Calculated properties

We ran HSE06-D3(BJ)//r2SCAN+rVV10 with a ωB97M-V cluster correction on the reaction O-H* + SiMe4 → O-SiMe3* + CH4 (first ligand exchange) on OH-terminated amorphous SiO2 (4.1 OH nm⁻²) (1.45 nm² supercell) (remark: not checked against measurements; one patch of a glass that a learned potential made; the reference surface relaxed to a lower form) and found that its reactant E_ad (negative for exothermic adsorption) is -0.70 eV, its ΔE_rxn (separated reactants → separated products) is -1.58 eV, its energy change on going from infinitely separated reactants to surface-bound products, before any desorb is -1.84 eV and its energy required to desorb the gaseous product is 0.25 eV.